Relaxed structures from a DFT study of an ordered monolayer of the sulfonic acid C8H18O3S (R-SO3H → RSO3* + H*, R = octyl, H* on a surface anion) on bare α-Al2O3(0001)

They can include metastable forms, forms that only their symmetry keeps from distorting, and reference structures, such as a clean host or a free molecule. Many lattices were held, and may come from another functional. Learned potentials proposed many of the starting structures, and made any amorphous part.

A slab (24 Al, 16 C, 36 H, 42 O and 2 S atoms), relaxed in rev-vdW-DF2 with the first 15 atoms held:
120
Lattice="1.7966 12.4468 0 -4.4914 1.5559 0 0 0 42" pbc="T T F"
Al -4.49 1.556 1
Al -0.897 4.668 1
Al -1.796 9.335 1
O -1.574 0.59 1.137
O -3.192 2.625 1.137
O -0.621 3.009 1.137
O -2.472 5.258 1.137
O 0.401 5.737 1.137
O -1.519 7.677 1.137
O 1.121 8.369 1.137
O -0.498 10.404 1.137
O -2.417 12.344 1.137
Al -3.592 4.149 2.002
Al 0.001 7.261 2.002
Al -0.897 11.929 2.002
Al -1.793 2.08 2.298
Al -2.694 6.741 2.311
Al 0.896 9.849 2.294
O -0.21 1.622 3.295
O -2.186 3.671 3.311
O -3.866 5.604 3.302
O -1.114 6.288 3.311
O -3.103 8.336 3.301
O -0.288 8.714 3.305
O -2.019 10.958 3.289
O 0.502 11.439 3.292
O -1.185 13.377 3.287
Al -0.004 0.002 4.16
Al -0.877 4.681 4.221
Al -1.813 9.325 4.178
Al -3.557 4.16 4.634
Al -0.91 11.925 4.608
Al -0.019 7.25 4.667
O -3.352 2.464 5.494
O -0.597 3.238 5.471
O -1.556 7.88 5.513
O -3.178 9.846 5.504
O -0.731 10.315 5.486
O -2.406 12.543 5.517
O 0.399 12.915 5.453
O -2.287 5.144 5.554
O 0.214 5.633 5.554
Al -1.718 2.095 6.329
Al 0.828 9.879 6.37
Al -2.726 6.738 6.601
Al -1.804 9.297 6.773
Al 1.788 12.4 6.754
Al -0.932 4.673 6.868
O -0.435 1.501 7.528
O -0.222 8.908 7.556
O 0.687 11.286 7.609
O -2.103 3.463 7.667
O 0.586 4.192 7.735
O -2.953 8.288 7.739
O -1.301 6.209 7.756
O -2.086 10.903 7.828
O -1.225 13.422 7.905
Al -3.673 4.085 8.156
Al -0.043 7.31 8.232
H -2.632 1.704 8.443
H -2.796 10.765 8.492
Al -0.607 11.782 8.608
O -1.545 0.551 9.95
O -3.911 3.465 9.902
O 0.001 8.029 9.983
O -0.687 10.456 10.019
S -0.446 1.174 10.739
S -0.615 9.154 10.774
H -1.723 3.113 10.916
O -1.877 8.784 11.362
H -2.994 11.37 11.538
O -4.274 1.791 11.614
C -1.197 2.499 11.666
H -3.869 5.218 11.736
C 0.583 9.475 12.054
H -1.956 2.03 12.312
C -0.151 3.302 12.437
H -1.291 5.149 12.427
H 0.793 8.498 12.515
H -0.263 11.41 12.478
C 0.077 10.523 13.041
H 0.355 2.647 13.169
C -0.765 4.506 13.158
H -3.463 7.272 13.153
H -2.407 12.752 13.423
H -0.798 10.131 13.59
H -1.531 4.159 13.879
C 0.301 5.323 13.89
C 1.183 10.954 14.009
H -0.799 7.188 14.059
H 0.316 12.921 14.149
H -3.616 6.206 14.557
C -0.267 6.475 14.72
H 1.452 10.117 14.677
H -3.542 2.189 14.771
H -2.949 9.22 14.84
C 0.787 12.184 14.828
H -1.035 6.08 15.415
C -4.32 1.965 15.528
H -0.735 2.373 15.542
C 0.804 7.207 15.53
H 0.009 11.917 15.57
H -0.292 9.044 15.875
H -2.792 4.239 16.059
H -3.117 8.025 16.127
H -2.057 13.708 16.244
C -0.214 1.699 16.252
C 0.244 8.278 16.467
H -2.39 10.963 16.706
C -3.516 3.997 16.862
H 0.04 4.413 16.917
H -0.953 1.471 17.045
H -0.52 7.817 17.121
C -3.173 10.497 17.329
H -2.98 3.324 17.557
C -3.92 5.277 17.593
H -3.044 5.809 17.997
H 0.895 9.726 17.975
H -2.677 9.756 17.978
H -0.105 3.499 18.435

A slab (16 Al, 8 C, 18 H, 27 O and 1 S atoms), relaxed in rev-vdW-DF2 with the first 10 atoms held:
70
Lattice="2.6948 7.7793 0 -4.4914 1.5559 0 0 0 42" pbc="T T F"
Al -4.49 1.556 1
Al -0.897 4.668 1
O -1.574 0.59 1.137
O -3.192 2.625 1.137
O -0.621 3.009 1.137
O -2.472 5.258 1.137
O 0.401 5.737 1.137
O -1.519 7.677 1.137
Al -3.592 4.149 2.002
Al 0.001 7.261 2.002
Al -1.796 2.073 2.302
Al -2.693 6.744 2.3
O -0.211 1.622 3.296
O -2.19 3.669 3.304
O 0.62 4.045 3.306
O -1.115 6.286 3.295
O 1.399 6.778 3.299
O -0.285 8.715 3.3
Al -0.002 0.002 4.196
Al -0.896 4.669 4.182
Al -3.587 4.139 4.625
Al 0.006 7.271 4.632
O -1.373 0.479 5.493
O -3.362 2.522 5.523
O -0.613 3.202 5.517
O -2.285 5.156 5.527
O 0.191 5.633 5.513
O -1.519 7.867 5.496
Al 1.769 5.217 6.447
Al -1.792 2.034 6.524
Al -0.873 4.632 6.771
Al -1.776 9.297 6.802
O 1.576 6.639 7.647
O -2.947 1.094 7.655
O -0.395 1.484 7.71
O -1.991 3.564 7.699
O 0.661 4.232 7.659
O -1.245 6.204 7.75
Al -3.589 4.116 7.91
Al 0.125 7.314 8.289
H -1.743 6.026 8.625
O 0.002 7.141 10.061
O -2.097 5.882 10.192
H 2.249 7.005 10.887
S -1.07 6.556 11.008
C -1.776 8.023 11.727
H -2.605 1.337 11.77
O -0.442 5.758 12.03
H -0.002 1.403 12.129
H 1.906 6.108 12.383
C -0.741 8.876 12.456
C -4.052 2.399 12.977
H -2.182 3.488 13.009
H 0.474 3.616 13.301
H -0.31 8.3 13.294
H -0.397 0.61 13.663
C -3.031 3.286 13.69
C 0.877 3.06 14.169
H -1.719 5.648 14.239
H 0.937 5.82 14.461
H -2.61 2.733 14.552
H 0.014 2.867 14.836
C -2.592 5.489 14.898
C 1.343 5.288 15.342
H -1.235 7.896 15.387
H -2.209 4.945 15.784
H 0.48 5.129 16.015
C -2.104 7.714 16.041
H 1.975 7.137 16.334
H -1.726 7.223 16.954
